WCo2Rh (Cmcm) by DFT (r2SCAN) → max. atomic-sphere spin moment m_s 1.32 Bohr magnetons
Ca2TiNbO6 (P21/m) by r2SCAN+U → max. atomic-sphere spin moment m_s 0.63 Bohr magnetons, altermagnetic stabilisation energy, min E_other − min E_AM -11 meV per magnetic atom
Ce2O3 (P-3m1) by r2SCAN+U → max. atomic-sphere spin moment m_s 0.92 Bohr magnetons
MnGaSn2S5 (Cmc21) by r2SCAN+rVV10 → max. atomic-sphere spin moment m_s 3.72 Bohr magnetons, altermagnetic stabilisation energy, min E_other − min E_AM -19 meV per magnetic atom